Computed values

## initially clean Cu(111) after adsorption of 27.3 O atoms per nm², removal of one surface atom as CuO(g), surface area of 0.66 nm² per cell
rev-vdW-DF2//r2SCAN+rVV10 results
remark: not checked against measurements; a rebuilt layer, which a real surface needn't reach; an upper bound; its electronic state is in doubt
ΔE_removal at the most favorable site found, with any ligands drawn from the surface: 5.23 eV

## Si(100)-(2×1):H (one H on each dimer atom) with 0.8 H per nm² replaced by Cl, removal of one surface atom as SiCl(g), surface area of 1.18 nm² per cell
HSE06//r2SCAN+rVV10 results
remark: not checked against measurements; an upper bound
ΔE_removal at the most favorable site found, with any ligands drawn from the surface: 6.18 eV